Computed values

compound  symmetry  system  functional  magnetic moment per atom [μB/atom]
monoclinic KO12Sr3V4  P2  -  PBE+U  0.1
brucite-type CoH2O2  -  biaxially strained by -1.5% in the (0001) plane  r²SCAN  0.6
orthorhombic CoGa3MgO7  Cmme  -  PBE+U  0.0
monoclinic GeO5TlV  C2/c  -  PBE+U  0.1